| Crystal | Symmetry | Functional | Result |
|---|---|---|---|
| Ca2Ag5Al4 | Fmmm, no. 69 | DFT (r2SCAN) | permittivity at 633 nm (ε1) -9.1; permittivity at 633 nm (ε2) 12 |
| YMg2Cu4 | I4/mmm, no. 139 | DFT (r2SCAN) | mean Bader basin volume (Y) 15.9 Å³; mean Bader basin volume (Mg) 6.0 Å³; mean Bader basin volume (Cu) 21.5 Å³ |
| Sr2Pd3AgGa4 | P-4m2, no. 115 | DFT (r2SCAN) | volume 20.4 Å³ per atom |
| LuGaSe2 | R-3m, no. 166 | hybrid DFT (HSE06) | theoretical least direct gap 1.78 eV; theoretical band gap with spin-orbit coupling 0.86 eV |